crystal  symmetry  case  functional  theoretical band gap [eV]  measured
ordered Sc0.5Al0.5N  P4/nmm, No. 129  -  SCAN  0.6  -
MgCu2  P6/mmm  on the lattice of LaCu2  LDA (VWN)  0.0  unstrained MgCu2 (Fd-3m): band gap 0 eV (metallic, no gap)
rock-salt cesium fluoride  -  under 2 GPa  LDA  5.7  CsF (rocksalt, Fm-3m) at ambient pressure: band gap 9.9 eV
platinum monosulfide  P42/mmc, No. 131  -  GGA-PBEsol  0.5  optical gap 0.8 eV (300 K, direct)
2H graphite (carbon)  -  +2.4% (0001) biaxial strain  HSE06  0.0  unstrained C (graphite, P63/mmc): band gap 0.0 eV (0 K)
zinc-blende ZnO  -  ε = +2% along [001], all other strain components zero  GW (G0W0@PBE)  1.7  unstrained ZnO (zinc blende, F-43m): band gap 3.27 eV
nickeline (nickel arsenide)  P63/mmc, No. 194  +2% (11-20) biaxial strain  GGA-PBEsol  0.0  unstrained NiAs (niccolite, P63/mmc): band gap 0 eV (metallic, no gap)
2H-SiC  P63mc  +3% biaxial strain in the (0001) plane  PBEsol+D3(BJ)  2.1  unstrained SiC (2H, P63mc): band gap 3.2 eV
Al4SbAs3  I-42m  -  HSE06@PBE  1.7  -
Sc2AlC2  I4/mmm, No. 139  -  GGA-PBE  0.0  -
ordered W0.625Mo0.375  R32, No. 155  -  AM05  0.0  -
KZnP  P63/mmc, No. 194  -  HSE06  1.7  -